tetragonal LiCd2AlSe4 (I-4, #82), under an applied pressure of 4 GPa by SevenNet-l3i5 (machine-learned potential) => volume 24 Å³/atom
tetragonal BaMgAg2Al (I-4m2, #119) by HISS => volume 26 Å³/atom